Simulation summary

SCAN gives a neutral oxygen vacancy (V<sub>O</sub>) (site 1 of 4) in Sn<sub>2</sub>GeSiO<sub>8</sub> (Cmm2, orthorhombic) (24 atoms/cell) a computed maximum bandgap in the neighbourhood of the Fermi energy of 2.569 eV and a computed E<sub>LUMO</sub> − E<sub>HOMO</sub> of 2.569 eV. PBE0@PBE predicts that an atomically thin sheet of boron nitride has a computed maximum bandgap in the neighbourhood of the Fermi energy of 6.317 eV and a computed E<sub>LUMO</sub> − E<sub>HOMO</sub> of 6.317 eV. DFT-HSE06 gives P substituting for S (next to 1 Cd and 3 Mg) in Cd2MgS3 (P3m1) (1 in 12) a computed maximum bandgap in the neighbourhood of the Fermi energy of 2.044 eV, a computed E<sub>LUMO</sub> − E<sub>HOMO</sub> of 0.000 eV, a net spin magnetisation per cell of 1 μ_B and a maximum site-projected spin moment of 0.313 μ_B. HSE06@PBE gives a sheet of Y2Se3 a computed maximum bandgap in the neighbourhood of the Fermi energy of 3.123 eV and a computed E<sub>LUMO</sub> − E<sub>HOMO</sub> of 3.123 eV.